Simulation summary

Within PBEsol on HSE06 geometries, a Fe dopant on a Ga site next to an In dopant on a Ga site (Fe_Ga–In_Ga) in hexagonal gallium(III) nitride (charge +1, spin 2, about Cs symmetry, nucleus: N with 1 Fe at 1.94 Å and 3 Ga at 1.98 to 1.99 Å, 1.94 Å from the atom with the most spin) is found to have an a_iso(¹⁴N) of 4.40 MHz, an axial part b of the ¹⁴N hyperfine interaction (A∥ = a_iso + 2b) of -1.03 MHz, a CQ(¹⁴N) of 0.60 MHz and a spin-up minus spin-down electron count in the atom's Voronoi cell of 0.145 electrons.
C on N's site next to Hf on Al's site in wurtzite AlN (P63mc) (charge -1, spin 1/2, about Cs symmetry, nucleus: N with 4 Al at 1.85 to 1.91 Å, 3.6 Å from the atom with the most spin) was studied in DD-PBE0 on HSE06 geometries, where its a_iso(¹⁴N) equals 39.2 MHz, its axial part b of the ¹⁴N hyperfine interaction (A∥ = a_iso + 2b) equals 2.37 MHz, its CQ(¹⁴N) equals -0.25 MHz and its spin-up minus spin-down electron count in the atom's Voronoi cell equals 0.068 electrons.
Within DFT-HSE06, zinc incorporated on the boron sublattice in boron nitride (F-43m) (charge 0, spin 1/2, about C3v symmetry, nucleus: N with 3 B at 1.50 to 1.53 Å and 1 Zn at 1.81 Å, 2.96 Å from the atom with the most spin, mean of 3 alike) is found to have an a_iso(¹⁴N) of 1.37 MHz, an axial part b of the ¹⁴N hyperfine interaction (A∥ = a_iso + 2b) of 3.07 MHz, a CQ(¹⁴N) of -1.76 MHz, a ηQ of 0.26, a spin-up minus spin-down electron count in the atom's Voronoi cell of 0.048 electrons and a net s-electron spin within the atom's projector augmented-wave sphere of 0.001 electrons.
Within r2SCAN on HSE06 geometries, Si on the N site next to Si on the N site (Si_N–Si_N) in β-silicon nitride (charge +1, spin 1/2, on the N site with 3 Si at a mean 1.73 Å and the N site with 3 Si at a mean 1.73 Å, about C3 symmetry, nucleus: N with 3 Si at 1.71 to 1.73 Å, 5.42 Å from the atom with the most spin, mean of 3 alike) (remark: this charge is never the stable one; in a test radical the isotropic part was over 25% off the all-electron value) is found to have an a_iso(¹⁴N) of 0.65 MHz and an axial part b of the ¹⁴N hyperfine interaction (A∥ = a_iso + 2b) of 0.21 MHz.
Within PBEsol on HSE06 geometries, N on P's site next to interstitial H in zinc-blende GaP (F-43m) (charge 0, spin 1/2, about C3v symmetry, nucleus: N with 1 H at 1.04 Å and 3 Ga at 2.03 Å, part of the defect, 3.16 Å from the atom with the most spin) is found to have an a_iso(¹⁴N) of 59.5 MHz, an axial part b of the ¹⁴N hyperfine interaction (A∥ = a_iso + 2b) of 3.45 MHz, a CQ(¹⁴N) of -0.01 MHz and a spin-up minus spin-down electron count in the atom's Voronoi cell of 0.071 electrons.
Cl on C's site next to N on C's site in 4H-SiC (P63mc) (4H polytype, charge -1, spin 1/2, on the hexagonal site of C and the hexagonal site of C, about C1 symmetry, nucleus: N with 3 Si at 1.75 to 1.78 Å, part of the defect, 3.54 Å from the atom with the most spin) was studied in DD-PBE0 on HSE06 geometries, where its a_iso(¹⁴N) equals 1.34 MHz, its axial part b of the ¹⁴N hyperfine interaction (A∥ = a_iso + 2b) equals 0.08 MHz, its CQ(¹⁴N) equals -2.13 MHz and its spin-up minus spin-down electron count in the atom's Voronoi cell equals 0.003 electrons.
A N dopant on an O site next to a N dopant on an O site (N_O–N_O) in cubic yttrium(III) oxide (charge +1, spin 1/2, about C2 symmetry, nucleus: N with 1 N at 1.38 Å and 3 Y at 2.27 to 2.48 Å, part of the defect and with the most spin, mean of 2 alike) was studied in PBEsol on HSE06 geometries, where its a_iso(¹⁴N) equals 6.88 MHz, its axial part b of the ¹⁴N hyperfine interaction (A∥ = a_iso + 2b) equals 19.9 MHz, its CQ(¹⁴N) equals -3.96 MHz and its spin-up minus spin-down electron count in the atom's Voronoi cell equals 0.424 electrons.
Within DD-PBE0 on HSE06 geometries, La on Zr's site next to N on O's site in ZrSiO4 (I41/amd) (charge 0, spin 1, about Cs symmetry, nucleus: N with 1 Si at 1.79 Å, 1 Zr at 2.29 Å and 1 La at 2.67 Å, part of the defect and with the most spin) (remark: the ground state is unsure) is found to have an a_iso(¹⁴N) of 21.1 MHz, an axial part b of the ¹⁴N hyperfine interaction (A∥ = a_iso + 2b) of -21.0 MHz, a CQ(¹⁴N) of -5.29 MHz and a spin-up minus spin-down electron count in the atom's Voronoi cell of 1.700 electrons.